Calculated properties

clean (0001) surface of ruthenium, reaction Ru(EtCp)2 → C14H17Ru* + H* (by C-H scission; Ru(EtCp)2 = bis(ethylcyclopentadienyl)ruthenium) at a full inhibitor layer of (3-aminopropyl)triethoxysilane (bound by APTES → SiC9H22NO3* + ½ H2; 1.3 per nm²), less one molecule per cell,, in-plane cell area 1.57 nm² by r2SCAN+rVV10 → C–H distance of the forming or breaking bond in the activated complex 1.49 Å, H–Ru distance of the forming or breaking bond in the activated complex 1.69 Å, C–Ru distance of the forming or breaking bond in the activated complex 2.10 Å
clean (110) surface of tungsten, reaction Hf(NMe2)4 → C8H23HfN4* + H* (by C-H scission; Hf(NMe2)4 = tetrakis(dimethylamido)hafnium) at a full inhibitor layer of benzoic acid (bound by PhCOOH → C7H5O2* + ½ H2; 2.0 per nm²), less one molecule per cell,, in-plane cell area 1.48 nm² by r2SCAN+rVV10 → C–H distance of the forming or breaking bond in the activated complex 1.49 Å, H–W distance of the forming or breaking bond in the activated complex 1.80 Å, C–W distance of the forming or breaking bond in the activated complex 2.36 Å